Formula & Space group & Case & Method & Remark & ⁷³Ge hyperfine principal value A$_1$ (ordered by increasing magnitude) [MHz] & ⁷³Ge principal hyperfine coupling constant of intermediate magnitude [MHz] & Principal ⁷³Ge HFCC of greatest magnitude [MHz] \\
\hline
diamond-cubic Ge & Fd-3m & S on Ge's site next to interstitial O, at the measured lattice, charge +1, spin 1/2, about C1 symmetry, nucleus: Ge with 4 Ge at 2.44 to 2.45 Å, 6.11 Å from the atom with the most spin & DFT-HSE06 & the isotropic part lacks core polarization & -14.4 & -14.7 & -17.4 \\